RPBE ΔSCF on r2SCAN+rVV10 geometries gives a surface Mo atom (bonded to 10 Mo, and to Br of the adsorbate; level with the adsorbate-free surface's top heavy atom; one of 9 alike) beside reacted SiBr4 (split into BrSi (on Mo) and 3 × Br (on Mo)) on adsorbate-free Mo (110) facet (at a coverage of 0.89/nm²) (remark: its lab check passed, but had no case like this; other products may be lower) a binding energy of the Mo 3d5/2 photoemission line (zero at the Fermi level, calibrated using one measured line) of 227.72 eV and a Mo 3d5/2 binding energy shift relative to the substrate peak of -0.17 eV.
PBEsol ΔSCF on r2SCAN+rVV10 geometries predicts that a Mo atom (bonded to 6 C, and to Ga of the surface) of intact adsorbed Mo(CO)6 on clean (010) surface of β-Ga2O3 (at a coverage of 0.73/nm²) (remark: its lab check passed, but had no case like this; the surface is metastable, as it has a lower form; its calibration, in a metal, may not carry over; less sure for a transition metal in a compound) has a binding energy Eb of the molybdenum 3d5/2 level with respect to the vacuum level of the surface without adsorbates (calibrated to one measured line) of 234.77 eV.